1. amorphous Ta2O5 surface bearing 4.7 OH groups per nm², reaction O-H* + Ru(tmm)(CO)3 → O-Ru(CO)3(tmm·H)* (Ru(tmm)(CO)3 = tricarbonyl(trimethylenemethane)ruthenium) at a full inhibitor layer of acetic acid (bound by AcOH + OH* → C2H3O2* + H2O; 3.9 per nm²), less one molecule per cell,, 1.27 nm² cell, gas at 10 Pa: transition-state theory on r2SCAN+rVV10 (remark: not checked against measurements; one patch of a glass that a learned potential made; the slab has a lower form; with estimated vibrations) Arrhenius E_a of the reaction from the adsorbed state at 250 °C 1.05 eV, log₁₀ of the Arrhenius prefactor for the surface reaction starting from the adsorbed state, in s⁻¹, at 250 °C 12.7, log10 of the forward rate constant from the adsorbed state (s⁻¹) at 250 °C 2.6, log10(k_rev/s⁻¹) at 250 °C 6.9, log10(forward TOF / s⁻¹) at 250 °C, without the back reaction -0.7
2. Zn at the (221)[1-10] Σ9 STGB of fcc Cu, substituting for Cu, 2.61 solute atoms per nm²: r2SCAN + Landauer transport (remark: this method missed its lab check on pure metals' clean boundaries; may not be converged) solute-induced increase in specific grain boundary resistance -0.001 fΩ m², resistance–area product (RA) 0.249 fΩ m², average reflection probability R 22.1 %, Landauer–Büttiker conductance per unit area 0.8888 ×10¹⁵ S/m²